First-principles data

[r²SCAN+rVV10] α-cristobalite SiO2(101) slab bearing 4.9 single silanols (≡Si-OH) per square nanometer of surface, band of the O-H stretch of weakly hydrogen-bonded OH bonded to Si (the 2nd highest in wavenumber of 3 such; one mode per cell) at the reacting site after the step Hf-O-H* + ZrCl4 → Hf-O-ZrCl3* + HCl (earlier: HfCl4 binds at O-H and loses Cl as HCl, then H2O replaces the grafted group's Cl with OH, releasing HCl (three times)), 1.6 nm² supercell (remark: the product may have lower forms): average length of the bonds undergoing the stretching vibration = 0.968 Å, Cartesian force constant of the bonded pair projected onto the bond axis = 46.7 eV/Å², d(H···Cl) = 2.42 Å